Computed values

crystal	symmetry	system	functional	remark	highest zone-center phonon [cm-1]
Zn2MgCl6	C2/m, No. 12	on the lattice of MgCd2Cl6	rVV10	without LO-TO splitting	281
chalcopyrite AlAgSe2	-	at 0.5 GPa	DFT-PBEsol	without LO-TO splitting	356
Zn7P	Fm-3m, No. 225	-	PET-MAD-S 1.6 (machine-learned potential)	without LO-TO splitting	195
Nb3Ti2N5	P-6m2, No. 187	-	PET-OMat-S (machine-learned potential)	without LO-TO splitting	642
ordered InP0.4As0.4Sb0.2	Imm2, No. 44	-	PET-OMAD-S (machine-learned potential)	without LO-TO splitting	310
ordered Mg0.5Zn0.5Se	R-3m, No. 166	-	DFT (LDA)	without LO-TO splitting	275
Ca4PtPd	C2/m	-	DFT-PBEsol	without LO-TO splitting	198
Sn2Ca	Cmcm, No. 63	-	DFT-r2SCAN	without LO-TO splitting	202
GaCd2NaSe3S	Cm, No. 8	-	DFT-r2SCAN	without LO-TO splitting	335
delta′-Ti2N	-	-1% biaxial strain in the (001) plane	GFN1-xTB (tight binding)	without LO-TO splitting	348
LaScCu2O4	P-3m1	-	MACE-MPA-0+D3(BJ) (machine-learned potential)	without LO-TO splitting	729
chalcopyrite Ga0.5Al0.5P	-	-	DFT-PBEsol	without LO-TO splitting	439
HfNbS4	P-6m2, No. 187	-	r2SCAN+D3(BJ)	without LO-TO splitting	391
RuTa2Ti	Immm, No. 71	-	DFT-PBEsol	without LO-TO splitting	263
V2CP2	C2/m, No. 12	-	HSE06+D3(BJ)	without LO-TO splitting	718
PdBa2O4	Cmmm, No. 65	-	DFT-PBEsol	without LO-TO splitting	483
Zr2TiTe6	P-3m1	-	HSE06+D3(BJ)	without LO-TO splitting	292
beta-Nb2C	P-31m, No. 162	-	AM05	without LO-TO splitting	675
Zn3CuIr2	Cmmm, No. 65	on the lattice of Ir2AuZn3	DFT-r2SCAN	without LO-TO splitting	234
TlSnI3	R-3	-	HISS	without LO-TO splitting	133
Cu4BaAs2	Cmmm, No. 65	on the lattice of BaCu4P2	DFT-r2SCAN	without LO-TO splitting	272
Nb2Zr3MoN6	P-6m2, No. 187	-	DFT-HSE06	without LO-TO splitting	680
Al2W2Ti	P4/mbm, No. 127	-	DFT-HSE06	without LO-TO splitting	534
ordered Hg0.4Zn0.6S0.8Se0.2	Imm2, No. 44	-	DFT-r2SCAN	without LO-TO splitting	308